First-principles data

At the hybrid DFT (HSE06) level, Zn on the Ga site in gallium monophosphide (GaP) shows a trap level Et − Ev (0/-1) of 0.06 eV and a trap depth Ec − Et (0/-1) of 2.21 eV. In the lab, GaP (F-43m) shows a defect level above the valence band of 0.07 eV (for Zn, acceptor).
At the DFT (r2SCAN) level, the Cu–N complex (Cu_Zn–N_O) in zinc monoxide (ZnO) shows a trap level Et − Ev (0/-1) of 1.02 eV.
According to r²SCAN+rVV10 with HSE06 band edges, N on the O site in lead chloride hydroxide (Pb(OH)Cl) (No. 12) has a trap level Et − Ev (+2/+1) of 0.94 eV, a trap depth Ec − Et (+2/+1) of 2.85 eV, a trap level Et − Ev (+1/0) of 1.10 eV, a trap depth Ec − Et (+1/0) of 2.68 eV, a trap level Et − Ev (0/-1) of 1.14 eV and a trap depth Ec − Et (0/-1) of 2.65 eV.
According to hybrid DFT (HSE06), Nb on the Zr site in Zr2N2Se (No. 194) has a trap level Et − Ev (+1/0) of 1.14 eV and a trap depth Ec − Et (+1/0) of 0.01 eV.